Calculations on substitutional Hg in cubic diamond (C) (charge +1, spin 3/2, about Td symmetry, nucleus: C with 4 C at 1.49 to 1.56 Å, 1.49 Å from the atom with the most spin, mean of 12 alike) with r2SCAN on HSE06 geometries (remark: in a test radical the isotropic part was over 25% off the all-electron value) yield a carbon-13 contact hyperfine coupling of -4.94 MHz and an axial component b of the carbon-13 hyperfine tensor (A∥ = a + 2b) of 0.74 MHz. Calculations on the complex formed by a substitutional B impurity at the C site and a substitutional B impurity at the C site in 3C-CSi (F-43m) (3C polytype, charge +1, spin 1/2, about Cs symmetry, nucleus: C with 4 Si at 1.89 to 1.90 Å, 2.97 Å from the atom with the most spin) with PBEsol on HSE06 geometries (remark: probably depends on the cell's size) yield a carbon-13 contact hyperfine coupling of 12.7 MHz, an axial component b of the carbon-13 hyperfine tensor (A∥ = a + 2b) of 8.50 MHz and a net spin within the atom's Voronoi cell of 0.082 electrons.